{"formula": "Hf₅Ta₂C₇", "sg": "P1̄", "case": "neutral C-site vacancy (VC) (next to 5 Hf and 1 Ta), 28-atom host supercell", "xc": "r²SCAN+SOC", "density of electronic states g(E) within roughly 0.4 eV on either side of the Fermi level [states/eV per atom]": 0.211}
{"formula": "TaSi2C3", "sg": "Cmc21", "case": "(110) surface, 9.8 Å film", "xc": "hybrid DFT (HSE06)", "density of electronic states g(E) within roughly 0.2 eV on either side of the Fermi level [states/eV per atom]": 0.283}
{"formula": "ScGeSe₃", "sg": "Cmc2₁", "xc": "DFT (r2SCAN)", "remark": "doubtful: it includes the strain energy of another functional's geometry", "ΔH_f [eV atom⁻¹]": -1.02}
{"formula": "ZrTi₂WN₂(010)", "sg": "Amm2", "case": "10.4 Å slab", "xc": "DFT-LDA", "density of electronic states g(E) within roughly 0.2 eV on either side of the Fermi level [states/eV per atom]": 0.787}
{"formula": "Ca2PbBr6", "case": "Se substituting for Br (next to 1 Ca and 2 Pb) in a sheet, 1 in 18", "xc": "TASK", "total magnetic moment per cell [μ_B]": 1, "maximum local spin moment [μ_B]": 0.432}
{"formula": "D019 Ni₃In(101̄0)", "case": "4.6 Å slab", "xc": "BEEF-vdW", "density of electronic states g(E) within roughly 0.2 eV on either side of the Fermi level [states/eV per atom]": 1.226, "spin polarisation in the vicinity of the Fermi level [%]": -56.29, "maximum local spin moment [μ_B]": 0.425}
{"formula": "HfCoPdIn", "sg": "F4̄3m", "case": "Ni at the Pd position (NiPd), on 1 of 8 sublattice sites", "xc": "TM", "density of electronic states g(E) within roughly 0.4 eV on either side of the Fermi level [states/eV per atom]": 0.514, "total magnetic moment per cell [μ_B]": 12.9, "maximum local spin moment [μ_B]": 1.455}
{"formula": "TaGa₂Al(100)", "sg": "I4/mmm", "case": "3.8 Å slab", "xc": "hybrid DFT (HSE06)", "remark": "doubtful: it includes the strain energy of another functional's geometry", "surface energy [J/m2]": 1.88}
{"formula": "majindeite (Mg₂Mo₃O₈)", "case": "Te at the Mg position (TeMg) (4-fold site), on 1 of 4 sublattice sites", "xc": "hybrid DFT (HSE06)", "remark": "doubtful: it includes the strain energy of another functional's geometry", "ΔE_sub [eV]": 8.83}
{"formula": "RhCu₄Al₅(110)", "sg": "P4/m", "case": "4.6 Å slab", "xc": "DFT (PBEsol)", "calculated bandgap energy [eV]": 0.00}
{"formula": "MoCo₈", "sg": "I4/mmm", "case": "neutral N interstitial (Nᵢ), 27-atom host supercell", "xc": "hybrid DFT (HSE06)", "total magnetic moment per cell [μ_B]": 49.15, "maximum local spin moment [μ_B]": 2.171}
{"formula": "CaZnAl(100)", "sg": "Imm2", "case": "6.8 Å slab", "xc": "hybrid DFT (HSE06)", "remark": "doubtful: it includes the strain energy of another functional's geometry", "surface energy [J/m2]": 1.03}
{"formula": "Pb₆Se₅Te(101̄0)", "sg": "P3̄m1", "case": "3.8 Å slab", "xc": "DFT (PBEsol)", "surface energy [J/m2]": 0.48}
{"formula": "Y4TaN5", "sg": "I4", "case": "(110) surface, 21.1 Å film", "xc": "DFT (PBEsol)", "surface energy [J/m2]": 1.90}
{"formula": "Y₅PtAu₄(110)", "sg": "P4/mmm", "case": "7.5 Å slab", "xc": "hybrid DFT (HSE06)", "density of electronic states g(E) within roughly 0.2 eV on either side of the Fermi level [states/eV per atom]": 0.677}
{"formula": "Ta8AgAu3", "sg": "P1", "xc": "DFT (PBEsol)", "remark": "doubtful: it relaxed to a cell whose proportions differ from the given one's by over 8%", "density of electronic states g(E) within roughly 0.4 eV on either side of the Fermi level [states/eV per atom]": 0.798, "mixing energy relative to Ta₂Au and Ta₂Ag in the C2/m structure [meV atom⁻¹]": -1.333}
{"formula": "Ir₂BiO₆", "sg": "P3̄1m", "xc": "DFT (PBEsol)", "remark": "not the ground state; without LO-TO splitting", "top zone-centre optical mode [1/cm]": 615}
{"formula": "Mg₃TiTa₃N₈", "sg": "R3̄m", "xc": "DFT (r2SCAN)", "density of electronic states g(E) within roughly 0.4 eV on either side of the Fermi level [states/eV per atom]": 0.167}
{"formula": "Ti₃Si₄C₇", "sg": "R3m", "case": "Al at the Si position (AlSi) (site 4 of 4), with 25% aluminum", "xc": "DFT (PBEsol)", "remark": "doubtful", "total magnetic moment per cell [μ_B]": 0.089, "maximum local spin moment [μ_B]": 0.043}
{"formula": "CuMnO₂F₂", "sg": "Cmmm", "xc": "r²SCAN+rVV10", "a-axis length [Å]": 6.014, "cell length b [Å]": 7.561, "c [Å]": 2.928, "density [g/cm3]": 4.701, "mean nearest-neighbour (NN) spacing [Å]": 1.874, "mean nearest-neighbour (NN) distance of copper for a coordination number of 4 [Å]": 1.875}
{"formula": "Gd₃CoAlS₇", "sg": "P6₃", "case": "neutral antisite Co on the Gd sublattice (CoGd), 24-atom host supercell", "xc": "DFT (PBEsol)", "average outward displacement of the defect's nearest neighbors [Å]": -0.099, "largest atomic shift in the host crystal [Å]": 0.472}
{"formula": "V₅InB₂", "sg": "Immm", "xc": "AM05", "density of electronic states g(E) within roughly 0.4 eV on either side of the Fermi level [states/eV per atom]": 0.652}
{"formula": "KNa₂VO₄(100)", "sg": "I4̄2m", "case": "8.6 Å slab", "xc": "hybrid DFT (HSE06)", "surface energy [J/m2]": 0.53}
{"formula": "Ba₅SnS₆(010)", "sg": "C2/m", "case": "6.6 Å slab", "xc": "hybrid DFT (HSE06)", "surface energy [J/m2]": 0.72}
{"formula": "CoAlGe", "sg": "P4/nmm", "case": "Pb substituting for Ge, 1 in 8", "xc": "SevenNet-0 (machine-learned potential)", "ΔE_sub [eV]": 1.24}
{"formula": "Sn₅Se₄(010)", "sg": "P2₁/c", "case": "11.4 Å slab", "xc": "DFT (PBEsol)", "VBM depth below vacuum [eV]": 4.31}
{"formula": "SrPdAu₄", "sg": "P6̄m2", "case": "neutral Au-site vacancy (VAu) (6-fold site), 36-atom host supercell", "xc": "DFT (r2SCAN)", "average outward displacement of the defect's nearest neighbors [Å]": -0.065, "largest atomic shift in the host crystal [Å]": 0.185}
{"formula": "RhPt₂Ge₄", "sg": "C2/m", "xc": "DFT (r2SCAN)", "minimum interatomic distance [Å]": 2.498}
{"formula": "La₄B₂N₅", "sg": "C2/m", "xc": "DFT (PBEsol)", "density of electronic states g(E) within roughly 0.4 eV on either side of the Fermi level [states/eV per atom]": 0.142}
{"formula": "MoRhP", "sg": "Pnma", "xc": "BEEF-vdW", "density of electronic states g(E) within roughly 0.4 eV on either side of the Fermi level [states/eV per atom]": 0.490}
{"formula": "CdHgTe2", "sg": "Pmn21", "xc": "MS-PBEl", "ΔH_f [eV atom⁻¹]": -0.30}
{"formula": "Cs₂NaLiTeSe", "sg": "I2₁2₁2₁", "xc": "hybrid DFT (HSE06)", "remark": "doubtful: it includes the strain energy of another functional's geometry", "mixing energy relative to Cs₂NaLiTe₂ and Cs₂NaLiSe₂ in the P4̄m2 structure [meV atom⁻¹]": 10.24}